compound	space group	system	method	remark	result
ordered Hf₀.₅Zr₀.₅O₂(010)	P2₁/m	5.4 Å thick layer	PBEsol	-	ionization potential 5.84 eV
NaCl-type scandium phosphide(001)	-	5.3 Å thick layer	PBEsol	doubtful	density of states within about 0.2 eV of the Fermi level 0.080 states/eV per atom
ordered Ge₀.₇₅Si₀.₂₅O₂	Pmmm	-	PBE	-	volume 9.3 Å³ per atom
NiCoGeSi(110)	Pmm2	9.0 Å thick layer	PBE	-	surface energy 0.99 J/m²
ordered AlP₀.₅As₀.₅(100)	Pmn2₁	9.9 Å thick layer	rSCAN	-	ionization potential 5.85 eV
NiFeB₂(010)	Amm2	8.7 Å thick layer	PBE	-	surface energy 2.85 J/m²
delta-TiH2	Fm-3m	-	PBEsol	-	density of states within about 0.2 eV of the Fermi level 0.564 states/eV per atom; mean Fermi velocity 1.948 10⁵ m/s
alpha-titanium trichloride	-	two-dimensional crystal, 1L nanosheet	rev-vdW-DF2	-	work function 5.37 eV